{"compound": "TaN", "space_group": "P-6m2", "system": "randomly placed C atoms on N sites, 5.9 per 100 lattice sites, or 12% of the N sites", "method": "PBEsol", "RMS atomic displacement from lattice sites [angstrom]": 0.01, "largest principal strain against the perfect crystal at equal volume (in any cell, uncertain by up to 2 points) [%]": 0.4}
{"compound": "bare Mo(110)", "system": "reaction MoCl5 → MoCl5* (between the inhibitors) at a full inhibitor layer of butanal (bound by butanal → C4H7O* + ½ H2; 5.9 per nm²), less one molecule per cell,, 1.54 nm² cell", "method": "r²SCAN+rVV10", "remark": "not checked against measurements; the adsorbed precursor is ionized, so this holds only at about one per cell; the inhibitors move aside, over an unknown barrier; the top may be a constrained point on the way into the layer", "energy barrier with respect to the adsorbed state [eV]": 0.45}
{"compound": "zincblende Ge₀.₅Si₀.₅", "system": "Zn dopant on a Si site, ordered cell, defect charge -2, defect density 1e20 cm⁻³, scattering by free carriers not included", "method": "HSE06 (partly with r²SCAN force constants) + T-matrix and Boltzmann transport", "remark": "the same calculation in r2SCAN missed its lab check on dopants that give free carriers; the real, disordered material conducts heat much less well", "mean rate of pure mass-difference scattering of phonons by defects at 0.5 THz [ns⁻¹]": 0.0025, "mean rate of pure mass-difference scattering of phonons by defects at 1 THz [ns⁻¹]": 0.045, "mean rate of pure mass-difference scattering of phonons by defects at 1.5 THz [ns⁻¹]": 0.29, "mean rate of pure mass-difference scattering of phonons by defects at 2 THz [ns⁻¹]": 1.4, "mean rate of pure mass-difference scattering of phonons by defects at 3 THz [ns⁻¹]": 16, "mean rate of pure mass-difference scattering of phonons by defects at 4 THz [ns⁻¹]": 8.6}
{"compound": "gas-phase dissociative electron attachment e⁻ + GaMe(OH2) → Ga(OH2) + CH3⁻", "method": "PBE0-D3(BJ)//ωB97X-D3(BJ)", "remark": "not checked against measurements", "thermochemical threshold at 0 K [eV]": 2.67}
{"compound": "dissociation of GaH₂Cl into GaH₂ and Cl in the gas phase", "method": "B2GP-PLYP-D3(BJ)//ωB97X-D3(BJ)", "remark": "not checked against measurements", "ΔE_diss(0 K) [eV]": 4.55}
{"compound": "amorphous multicomponent oxide with In, Ga and Zn cations in a mole ratio of 1:2:1", "system": "O atom (bonded to 1 In and 3 Ga; 3.61 Å from the defect) at interstitial H (charge +1; as a hydroxyl; nearest metals Ga at 2.5 Å, In at 2.7 Å, Zn at 2.7 Å, In at 2.9 Å and Ga at 2.9 Å)", "method": "LAK on r²SCAN geometries", "remark": "such values missed their lab check; a learned potential made the glass", "¹⁷O NMR quadrupolar coupling parameter C_Q [MHz]": -2.86}
{"compound": "gas-phase dissociation SiH(NiPr2)⁺ → SiH + NiPr2⁺ (rearranged)", "method": "ωB97M-V//ωB97X-D3(BJ)", "remark": "not checked against measurements", "ΔE_diss(0 K) [eV]": 1.41}
{"compound": "gaseous NbF2⁻", "system": "triplet, anion of: niobium difluoride", "method": "ωB97X-D3(BJ)", "zero-point energy [eV]": 0.081}
{"compound": "Hf replacing Ga at the 180° (213̄0) DW in wurtzite-phase GaN", "system": "IDB*-type boundary kinked every 2½ cells, advancing by displacement of its kinks, defect in the +1 charge state, 87 Å² of wall per defect", "method": "r²SCAN+rVV10", "remark": "not checked against measurements; uncorrected for its images' field, which can attract the wall", "activation energy for the domain wall to step through the defect (easier direction) [eV]": 0.793, "harder-direction activation barrier for a domain-wall step across the defect [eV]": 0.798, "largest overall uphill energy for the domain wall to get past the defect, easier of the two directions [eV]": 1.261, "maximum cumulative energy rise as the domain wall passes the defect, harder direction [eV]": 1.286}
{"compound": "amorphous Al₂O₃ surface with 7.2 F atoms per nm²", "system": "inhibitor layer of aniline (bound by aniline → aniline*), slab cell with a surface area of 1.11 nm²", "method": "HSE06-D3(BJ)//r²SCAN+rVV10", "remark": "r2SCAN+rVV10 missed its lab check on layers' densities and losses; one more molecule would fit; one patch of a glass that a learned potential made; the slab has a lower form", "full-layer coverage, until sites run out or further molecules gain over 0.5 eV less than the first [molecules per nm²]": 0.9}
{"compound": "H₂O₂ on chlorinated rutile TiO₂(110) (2.6 terminal Cl and 2.6 bridging Cl per nm²)", "system": "molecularly adsorbed at 0.87 per nm²", "method": "rev-vdW-DF2//r²SCAN+rVV10", "remark": "not checked against measurements; depends on the slab's thickness; at best metastable, as a reacted form is lower in r2SCAN+rVV10", "adsorption energy (negative if bound) [eV]": -1.14}
{"compound": "pristine RuAl (110) facet", "system": "C atom (bonded to 3 C and Ru; one of 3 alike) of intact adsorbed (2,4-dimethylpentadienyl)(ethylcyclopentadienyl)ruthenium, coverage 1.00 × 10¹⁴ cm⁻²", "method": "r²SCAN+rVV10", "remark": "partly dissociated, with a bond stretched by over 18%", "d_min(C–C) [angstrom]": 1.42, "upper end of the C–C bond-length range [angstrom]": 1.51, "C-Ru bond distance [angstrom]": 2.23, "height above the topmost non-hydrogen atom of the adsorbate-free surface [angstrom]": 3.0}
{"compound": "amorphous InGaZnO4", "system": "O atom (bonded to 1 In, 2 Ga and 1 Zn; to 1 In and 2 Ga without the defect; 3.45 Å from the defect) at an O vacancy (charge +2; the missing O was bonded to 2 In and 2 Zn; nearest metals Zn at 2.1 Å, In at 2.3 Å, In at 2.4 Å, Zn at 2.6 Å and Ga at 3.2 Å)", "method": "r2SCAN", "remark": "not checked against measurements; a learned potential made the glass; without the cell's charged background, about 0.2 eV higher per unit of positive charge; with the core hole its sign may differ", "initial-state chemical shift of the O 1s binding energy from its mean in the defect-free film [eV]": 0.48, "initial-state O 1s core-level binding energy shift relative to the same atom in the defect-free structure [eV]": 0.64}
{"compound": "4H-SiC", "space_group": "P63mc", "system": "C on Si's site next to a vacancy of Si, 4H polytype, charge -3, spin 1/2, on the hexagonal site of Si and the quasi-cubic site of Si, about Cs symmetry, nucleus: Si with 4 C at 1.86 to 1.92 Å, 1.88 Å from the atom with the most spin, mean of 2 alike", "method": "DD-PBE0 on HSE06 geometries", "Voronoi atomic spin population ρ [electrons]": 0.008}
{"compound": "the gas-phase reaction Rh(Me-amd)(cod) → Rh(Me-amd) + cod", "system": "Me-amd: N,N'-dimethylacetamidinato, cod: 1,5-cyclooctadiene", "method": "CCSD(T)//PBE0-D3(BJ)", "remark": "not checked against measurements; a ground state's spin is unsure", "bond dissociation enthalpy at 298 K [kJ/mol]": 395.4}
{"compound": "(2×1) Si(100) with one fluorine atom chemisorbed on each atom of the surface dimers", "system": "etch step (*Si)2(*SiF)SnF + HF(g) → (*Si)(*SiF)SnF2 + *SiH (HF breaking the Sn-Si back bond; Sn in place of the reacting Si atom), 1.18 nm² slab model", "method": "r²SCAN+rVV10", "remark": "its k-points omit Γ, so the gap may be too wide", "highest occupied level of the slab relative to the vacuum level before reaction [eV]": -6.86, "LUMO level of the slab before the etch step (E_vac = 0) [eV]": -5.47}